Simulation summary

SiF3CH3* dissociation to SiF2CH3* + F* over F-precovered (14.5 nm⁻²), Si-terminated tetragonal MoSi2(112) (surface cell area 1.24 nm²) was studied in rev-vdW-DF2 (remark: the layer has a lower arrangement that the search missed; the surface itself rearranges; counts from the reactant's rearranged layer; the top may be too high, as its layer is in a higher form than the reactant's; may include a further rebuilding of the surface), where its d(Si–F) at the transition state for the bond being cleaved equals 2.41 Å, its abs(ν_imag) at the TS, rigid slab equals 119 1/cm, its net Bader charge on the adsorbate in the activated complex equals -0.23 e and its ZPE correction to E_a,fwd equals -0.03 eV.
Within rev-vdW-DF2, SiF2CH3(ads) → SiFCH3(ads) + F(ads) on Si-terminated IrSi(011) (axes b < a < c) is found to have a d(Si–F) at the transition state for the bond being cleaved of 2.05 Å, an abs(ν_imag) at the TS, rigid slab of 82 1/cm, a net Bader charge on the adsorbate in the activated complex of 0.04 e and a ZPE correction to E_a,fwd of -0.01 eV.